Within DFT (PBEsol), Nb4Ru5Ir in P-1 is found to have a compression modulus of 266 GPa.
Within DFT (PBEsol), TiCo6Al5 in Cmmm is found to have a compression modulus of 196 GPa.
Hf2TiSiGe in Cm, monoclinic was studied in MACE-MPA-0 (machine-learned potential), where its compression modulus equals 141 GPa.
MgAg2SiTe2S2 in C2 was studied in PET-MAD-S 1.6+D3(BJ) (machine-learned potential), where its compression modulus equals 51 GPa.
CsRbIn2O2 in Cm, monoclinic was studied in DFT (PBEsol), where its compression modulus equals 24 GPa.
Sr2Pt2Al3 in C2/m was studied in PET-MAD-S 1.6 (machine-learned potential), where its compression modulus equals 70 GPa.
Cr3W3Pt2 in R32, rhombohedral was studied in SevenNet-0 (machine-learned potential), where its compression modulus equals 268 GPa.
In the lab, InAs (zincblende, F-43m) shows a bulk modulus of 60 GPa. wurtzite indium arsenide was studied in DFT (r2SCAN), where its compression modulus equals 57 GPa.
Ba2SrAg3O6 in C2/m was studied in MACE-MPA-0 (machine-learned potential), where its compression modulus equals 73 GPa.
Within DFT (PBEsol), Co6Ga5Al in Cmmm, orthorhombic is found to have a compression modulus of 200 GPa.
Within MACE-MPA-0 (machine-learned potential), CoNiCu2 in P2/m, monoclinic is found to have a compression modulus of 170 GPa.
Ti2TaMo3 in P3m1, trigonal was studied in DFT (PBEsol), where its compression modulus equals 208 GPa.
Within DFT (PBEsol), TaNb2Ag6 in R-3m, rhombohedral is found to have a compression modulus of 164 GPa.
Within MACE-MPA-0 (machine-learned potential), half-Heusler ZrNiGe is found to have a compression modulus of 154 GPa.
Ta3W3Mo in R3m, rhombohedral was studied in EAM (force field), where its compression modulus equals 250 GPa.
Li3Ag2O4 in C2/m, monoclinic was studied in MACE-MPA-0 (machine-learned potential), where its compression modulus equals 64 GPa.